Simulation summary

When a (110)-oriented Al3CuPd4 surface (No. 123) (film thickness 4.3 Å) is calculated with HSE06, the vacuum work function is 4.7 eV.
When a (11-20)-oriented GaNiV surface (No. 194) (film thickness 8.2 Å) is calculated with MACE-MPA-0 (machine-learned potential), the surface energy per unit area is 1.7 J/m2.
We ran r2SCAN on a neutral Cu-on-Ga antisite (5-fold site) in Ca2Cu4ZnGa3 (P-4m2) (30-atom cell) and found that its electronic density of states near the Fermi level (within about 0.4 eV) is 0.447 states/eV per atom.
We ran r2SCAN+rVV10 on In5Cu10B5As2S18 (No. 1) (dopant pair: middle) and found that its theoretical maximum bandgap in the neighbourhood of the Fermi energy is 1.178 eV and its theoretical E_LUMO − E_HOMO is 0.049 eV.
When HfY5P6 (No. 12) is calculated with MACE-MPA-0 (machine-learned potential), the V/N is 22 Å³ per atom.
When a neutral Te-on-I antisite (Te_I) in Cs4TeHI (No. 107) (cell size N_atoms = 35) is calculated with r2SCAN, the avg. 1NN radial relaxation around the defect (+ outward, − inward) is -0.085 Å and the maximum change in position of a host atom is 0.196 Å.
We ran PBEsol on a (11-20)-oriented Cu7Pd2 surface (No. 162) (film thickness 6.8 Å) and found that its surface energy per unit area is 1.8 J/m2.
We ran r2SCAN on a (001)-oriented MnScGe surface (No. 139) (film thickness 13.4 Å) and found that its magnetic moment is 1.3 μB per atom.